InPt$_2$ [No. 227]
functional: PET-OMAD-S (machine-learned potential)
remark: without LO-TO splitting
highest-frequency Γ mode without LO–TO splitting: 253 cm^-1

cubic CsSnI3 [Pm-3m], -1.6% biaxial strain in the (111) plane
functional: DFT (PBE)
average in-plane stress (tensile positive): -0.307 GPa

Pb$_8$Sb$_4$OH$_2$ [No. 139], constrained to the Ba$_8$Sb$_4$OH$_2$ lattice
functional: vdW-DF
near-Fermi-level density of states (DOS, window half-width ≈ 0.4 eV): 0.419 states/eV per atom

Ni2Pd [P-3m1]
functional: EAM (force field)
remark: without LO-TO splitting
highest-frequency Γ mode without LO–TO splitting: 259 cm^-1

Cu$_2$O (copper(I) oxide) [No. 224]
functional: DFT (PBEsol)
conduction-band effective mass: 0.95 m0
experimental value: electron mass = 0.96 m_e

Ba$_3$ZrTi$_2$O$_9$ [No. 123], +3% equibiaxial strain in (100)
functional: DFT (PBEsol)
average volume per atom: 13.8 Å3/atom

Co$_3$Ni$_3$PdZn [No. 99]
functional: CHGNet 0.3.0 (machine-learned potential)
average volume per atom: 11.9 Å3/atom

La$_2$BiSb$_3$ [No. 39], -1% equibiaxial strain in (001)
functional: PET-MAD-S 1.6 (machine-learned potential)
strain energy E$_s$: 1.867 meV/atom
average in-plane stress (tensile positive): -0.973 GPa